Simulation summary

Task: estimate the DFT (r2SCAN) result for BaSrZr2O6 in I-42m.
Answer: electron effective mass 0.70 m₀

Q: What does DFT-PBEsol give for Ge2N2O in Cmc21?
A: The electron effective mass is 0.32 m₀.

Task: estimate the DFT-PBEsol result for HfGe2Si3N8 in C2 (under biaxial strain of -3% in the (001) plane).
Answer: electron effective mass 0.45 m₀

Q: What does DFT (LDA) give for Mg4CdZnO6 in P2/m?
A: The electron effective mass is 0.31 m₀.

Task: estimate the LDA+SOC result for Al2B2N3As in P-6m2.
Answer: electron effective mass 0.15 m₀

Q: What does revPBE give for Mg4ZnO5 in I4/m?
A: The electron effective mass is 0.30 m₀.

Task: estimate the DFT (r2SCAN) result for Pt3ZnO6 in Cmmm (+0.5% uniaxial strain along [100]) (remark: doubtful).
Answer: electron effective mass 0.66 m₀

Q: What does DFT-PBE give for TiSn3O8 in P2?
A: The electron effective mass is 0.29 m₀.

Task: estimate the rev-vdW-DF2 result for cotunnite-type SnCl2 (remark: doubtful).
Answer: electron effective mass 0.90 m₀

Experimentally, Si3N4 (amorphous) has an electron mass of 0.5 m_e (film, approximate value).
Task: estimate the DFT-PBE result for α-Si3N4 in P31c ((0001) in-plane biaxial strain of +1.5%, no out-of-plane cell relaxation).
Answer: electron effective mass 0.58 m₀

Task: estimate the DFT-PBEsol result for Lu2InGaO6 in P-6m2.
Answer: electron effective mass 0.31 m₀

Task: estimate the GFN1-xTB (tight binding) result for HfSi6C7 in R3m.
Answer: electron effective mass 3.56 m₀

Q: What does DFT (LDA) give for ScSb3SeTe5 in Cm (remark: doubtful)?
A: The electron effective mass is 0.29 m₀.

Q: What does DFT-PBE give for HfSi3O8 in P2/m?
A: The electron effective mass is 0.74 m₀.

Task: estimate the revPBE result for Cs2NaYCl6 in Fm-3m (at 1 GPa).
Answer: electron effective mass 1.42 m₀

Q: What does DFT-PBE give for LiSrIn3P4 in P-43m?
A: The electron effective mass is 0.06 m₀.

Q: What does mBJ give for TaSbO5 in Amm2?
A: The electron effective mass is 0.54 m₀.

Task: estimate the DFT-PBE result for MgS in P63mc (ε_[1-100] = -1%, uniaxial).
Answer: electron effective mass 0.26 m₀

Task: estimate the WC result for K2MgHfO4 in C2/m (ε_[001] = +2%, uniaxial).
Answer: electron effective mass 0.78 m₀

Task: estimate the DFT-PBEsol result for ScInN2 in C2/m ((001) in-plane biaxial strain of +1.6%, no out-of-plane cell relaxation).
Answer: electron effective mass 0.14 m₀

Q: What does AM05 give for Cs2LiGaCl6 in Fm-3m?
A: The electron effective mass is 0.49 m₀.

Task: estimate the MS2 result for Cs2Sn2Cl3Br3 in Pmm2 (under biaxial strain of +2.4% in the (001) plane).
Answer: electron effective mass 0.25 m₀

Q: What does MS2 give for ScAlO3 in I4/mcm?
A: The electron effective mass is 1.21 m₀.

Task: estimate the DFT-PBEsol result for Sc2AlGaO6 in R3 (under biaxial strain of +3.6% in the (0001) plane).
Answer: electron effective mass 0.57 m₀